Computed values

1. H₂ adsorbed on the Mo(321) surface precovered with 10.8 × 10^14 O atoms/cm², simulation cell of 1.11 nm² in the surface plane: RPBE//rev-vdW-DF2 (remark: the same calculation in rev-vdW-DF2 missed its lab check on clean surfaces) ΔE_ads (negative for stable adsorption) -0.23 eV
2. adsorbed H₂S on a fluorinated wz-ZnO (101̄0) surface carrying 11.9 F atoms per nm², undissociated, 0.75 molecules/nm²: RPA+rSE@PBEsol//r²SCAN+rVV10 (remark: not checked against measurements; the surface is metastable, as it has a lower form; a bond of the surface opens) binding energy to the surface (negative if bound) -0.72 eV
3. SiH₃Cl adsorbate on a bare α-Al₂O₃(0001) slab, undissociated, 0.73 molecules/nm²: HSE06-D3//r²SCAN+rVV10 (remark: not checked against measurements; partly dissociated, with a bond stretched by over 18%; at best metastable, as a reacted form is lower in r2SCAN+rVV10; a bond of the surface opens) binding energy to the surface (negative if bound) -1.75 eV
4. Mo(C₆H₆)₂ adsorbed on hydroxylated α-cristobalite SiO₂(101) with 4.9 single Si–OH groups per nm², undissociated, 0.61 molecules/nm²: ωB97M-V//r²SCAN+rVV10 (remark: the same calculation in r2SCAN+rVV10 missed its lab check) binding energy to the surface (negative if bound) -0.91 eV
5. GaCl₃/Si(100)-(2×1)-Cl (one Cl bonded to each dimer atom), undissociated, 0.85 molecules/nm²: RPBE-D3//r²SCAN+rVV10 (remark: not checked against measurements; counts from the monomer, though the vapour can be largely dimers) binding energy to the surface (negative if bound) -0.28 eV
6. imidazole adsorbed on amorphous HfO2 with 6.7 OH per nm², coverage 0.84 per nm², intact: r²SCAN+rVV10 (remark: not checked against measurements; one small patch, and a learned potential made the glass) binding energy to the surface (negative if bound) -1.52 eV
7. adsorbed C₂H₄ on hydroxylated anatase-TiO₂(001), 4.7 terminal OH/nm², undissociated, 0.78 molecules/nm²: RPBE-D3//r²SCAN+rVV10 (remark: not checked against measurements; the real surface's reconstruction is left out) binding energy to the surface (negative if bound) -0.41 eV
8. CH₃CH(CH₃)OH(ads) on Ru(0001): RPBE//rev-vdW-DF2 (remark: the same calculation in rev-vdW-DF2 missed its lab check) ΔE_ads (negative for stable adsorption) -0.02 eV, energy of formation from CH₄(g), H₂O(g) and H₂(g) 2.57 eV
9. CO2 adsorbed on bare MgO(100), coverage 0.71 per nm², intact: RPBE-D3//r²SCAN+rVV10 binding energy to the surface (negative if bound) -0.31 eV
10. SiHMe3 adsorbed on bare Co(0001), undissociated, 1.19 molecules/nm²: rev-vdW-DF2 (remark: the same calculation in r2SCAN+rVV10 missed its lab check; at best metastable, as a reacted form is lower in r2SCAN+rVV10) binding energy to the surface (negative if bound) -0.38 eV
11. O adatom on Cl-terminated Ge(100)(2×1), both atoms of each dimer bearing one Cl, adsorbate density 0.78 nm^-2: r²SCAN+rVV10 (remark: not checked against measurements; a bond of the surface opens) binding energy to the surface (negative if bound) -5.47 eV, adsorption energy with respect to 1/2 O₂(g) -2.64 eV
12. CoCp2 adsorbed on amorphous Si3N4 with 4.3 NH2 and 4.3 NH per nm², undissociated, 0.86 molecules/nm²: r²SCAN+rVV10 (remark: not checked against measurements; one small patch, and a learned potential made the glass; the surface is metastable, as it has a lower form) binding energy to the surface (negative if bound) -0.72 eV